First-principles data

interstitial H near the interface of GeO2 on Ge(001), 0.8 Å into the amorphous GeO2 from interface 1, bonded to 1 O at charge +1, bonded to 1 O at charge -1; HISS (remark: one site in one model; a metastable level in HSE06; includes a wider rearrangement of the stack; the H stays a proton, with its electrons on the stack's own atoms; the same calculation in HSE06 missed its lab check); ε(0/-1) − E_VBM, Ge: 0.51 eV
an O vacancy near the interface of Al2O3 on Ge(001), 3.4 Å into the amorphous Al2O3 from interface 2, the lower (001) face of Ge against Al2O3, at a site bonded to 3 Al; hybrid DFT (HSE06) (remark: one site in one model; one charge is only metastable; a nearby site is lower; a lower state of another sort isn't counted; includes a wider rearrangement of the stack; not converged with the cell's size; this method missed its lab check); ε(+1/0) − E_VBM, Ge: 0.78 eV; distance of the (+1/0) trap level below EC of Ge: -0.11 eV; (+1/0) charge transition level above the VBM of amorphous Al2O3: 3.04 eV; trap level (+1/0) below EC of a-Al2O3: 2.40 eV